Simulation summary

We ran DFT-r2SCAN on Zn substituting for Si (10-fold site) in W3Si4 (I4/mmm) (2.78% Zn) and found that its electronic DOS in a window of about ±0.4 eV centered on the Fermi energy is 0.225 states/eV per atom.

When a neutral Si vacancy (Vac$_{\mathrm{Si}}$) (next to 2 Ge, 2 Mo and 2 V) in VMo$_{3}$Ge$_{5}$Si$_{3}$ (No. 6) (24-atom host supercell) is calculated with DFT-PBEsol, the electronic DOS in a window of about ±0.4 eV centered on the Fermi energy is 0.517 states/eV per atom.

When the (001) surface of WMo2Si6 (Fmmm) (13.6 Å film) is calculated with DFT (LDA) (remark: doubtful: it includes the strain energy of another functional's geometry), the surface energy γ is 2.51 J/m^2.

We ran DFT-PBEsol on Sb replacing Zn (Sb$_{\mathrm{Zn}}$) (site 1 of 4) in HgZn$_{4}$S$_{2}$Te$_{3}$ (No. 8) (1 of 12 replaced) (remark: doubtful: the moment doesn't fit the electron count, so bands are partly filled on this k-mesh) and found that its calculated maximum gap around the Fermi energy is 0.443 eV and its calculated energy gap between occupied and unoccupied states is 0.000 eV.

When Sb replacing Te (Sb$_{\mathrm{Te}}$) (site 1 of 2) in ScInTe$_{2}$ (scandium indium telluride) (No. 160) (1 of 14 replaced) is calculated with DFT-r2SCAN, the lattice parameter a is 4.198 angstrom, the unit-cell parameter c is 24.30 angstrom, the ⟨d$_{NN}$⟩ (dopant site, 3-fold coordination) is 2.964 angstrom and the relative variation of the volume per atom is -0.763 %.

We ran DFT-HSE06 on Rh$_{2}$Pd$_{3}$ intermetallic (No. 166) and found that its calculated VBM–CBM gap is 0.00 eV.

We ran OFR2 on the (100) surface of Hf8Sn (I4/mmm) (14.2 Å film) and found that its E$_{vac}$ − E$_{F}$ is 3.53 eV.

When CsNaPo (P4/nmm) is calculated with DFT-PBEsol, the second-order elastic constant C$_{13}$ is 11.55 GPa, the second-order elastic constant C$_{33}$ is 21.94 GPa, the second-order elastic constant C$_{44}$ is 5.53 GPa, the Voigt-Reuss-Hill Poisson ratio ν$_{VRH}$ is 0.295, the v$_{L}$ (polycrystal) is 2.234 km s⁻¹ and the polycrystalline transverse sound velocity is 1.205 km s⁻¹.

We ran DFT (LDA) on V$_{6}$IrGe (vanadium iridium germanide) (No. 200) and found that its electronic DOS in a window of about ±0.4 eV centered on the Fermi energy is 1.071 states/eV per atom.

We ran CAM-B3LYP on IrGeP (No. 31) (remark: doubtful) and found that its calculated maximum gap around the Fermi energy is 2.919 eV and its calculated energy gap between occupied and unoccupied states is 2.919 eV.

When Ca$_{2}$NiCuSn$_{4}$ intermetallic (No. 38) is calculated with BEEF-vdW, the electronic DOS in a window of about ±0.2 eV centered on the Fermi energy is 0.383 states/eV per atom.

When ZrPtIn intermetallic (No. 216) is calculated with DFT-PBEsol, the cell volume per atom is 21.5 Å3/atom.

When the (101) facet of Co$_{4}$PdAl$_{5}$ intermetallic (No. 123) (11.0 Å thin film) is calculated with BEEF-vdW, the electronic DOS in a window of about ±0.2 eV centered on the Fermi energy is 0.543 states/eV per atom, the spin polarization near the Fermi level is -1.15 % and the maximum local spin moment is 1.466 μ_B.

We ran DFT-PBEsol on LuAlH$_{6}$ (lutetium aluminum hydride) (No. 225) and found that its electron effective mass is 0.70 m_e.

We ran DFT-PBEsol on YGa$_{2}$ScN$_{4}$ (yttrium gallium scandium nitride) (No. 25) and found that its onset energy of strong light absorption (abs. coeff. 10/μm) is 3.096 eV, its optical reflectance for 589 nm light is 24.73 %, its real refractive index (589 nm) is 2.978, its extinction coefficient at 589 nm is 0.033, its real refractive index (193 nm) is 1.969 and its extinction coefficient at 193 nm is 1.985.

We ran DFT-PBEsol on Pb replacing Sn (Pb$_{\mathrm{Sn}}$) in CaPd$_{2}$Sn intermetallic (No. 194) (1 of 8 replaced) and found that its substitutional energy is 0.76 eV.